[optB88-vdW] Ga3AlSb3P (space group R3m): longitudinal speed of sound in a polycrystal = 4.406 km/s, transverse speed of sound in a polycrystal = 2.579 km/s, elastic Debye temperature = 281.0 K
[r2SCAN meta-GGA] NiSi2P3 (space group Imm2), +3% uniaxial strain along [100]: volume = 17 Å³/atom
[r2SCAN meta-GGA] Ba2HFI2 (space group P-4m2): calculated smallest direct gap = 4.084 eV
[DD-RSH-CAM+SOC] BiY2SbSe6 (space group Pm): calculated band gap = 1.0 eV
[r2SCAN meta-GGA] GaAlCu4S6 (space group Cm): calculated band gap = 0.0 eV
[optB88-vdW] Pt2Nb (space group Immm), under uniaxial strain of +3% in the [010] direction (remark: without LO-TO splitting): top optical phonon = 177 cm-1
[r²SCAN+rVV10] VSnS2Se2 (space group P-3m1) (remark: without LO-TO splitting): top optical phonon = 372 cm-1
[TPSS] Zr2N (space group R-3m): volume = 16 Å³/atom
[DFT (PBEsol)] Cu2CdI4 (space group I-42m): lowest optical phonon at the zone centre (negative if imaginary) = 45.60 cm⁻¹
[HSE06 hybrid DFT] MgCs2SiTe4 (space group I-42m): calculated smallest direct gap = 2.494 eV, hole mass (harmonic mean over directions) = 0.594 m_e
[mTASK] V4Cr (space group R-3m), +2.25% shear strain between [11-20] and [0001]: density of states within about 0.2 eV of the Fermi level = 1.242 states/eV per atom
[BEEF-vdW] SnCuAg2 (space group P2/m), fixed Ag2CuAl cell: density of states within about 0.2 eV of the Fermi level = 0.306 states/eV per atom, mean Fermi velocity = 10.01 10⁵ m/s
[r2SCAN meta-GGA] AlB2N3 (space group Cmc21), at a pressure of 12 GPa (remark: without LO-TO splitting): top optical phonon = 1164 cm-1
[r2SCAN meta-GGA] Cu3Ru3W2 (space group Amm2): density = 13.38 g/cm³, mean distance to the nearest neighbour = 2.567 Å, lattice constant a = 4.325 Å, lattice constant b = 5.488 Å, lattice constant c = 9.008 Å, mean distance from the Cu site to its 12 nearest neighbours = 2.659 Å
[MGGAC] Hf2Pt2GeSn (space group R3m): mean electron mass = 0.79 m_e
[r2SCAN meta-GGA] TaNb2Sb3 (space group Imm2): lattice constant a = 3.724 Å, lattice constant b = 3.725 Å, lattice constant c = 36.71 Å, density = 9.549 g/cm³, mean distance to the nearest neighbour = 2.793 Å, shortest distance from Sb to its first shell of neighbours = 2.786 Å